Na₂TiF₆ (P321, No. 150)
functional: r2SCAN+rVV10
bulk modulus B0: 38 GPa

AgCu₂TaS₄ (P4̄2m, No. 111)
functional: r2SCAN+rVV10
bulk modulus B0: 38 GPa

Cs₂LiLuI₆ (Fm3̄m, No. 225)
functional: r2SCAN+rVV10
bulk modulus B0: 18 GPa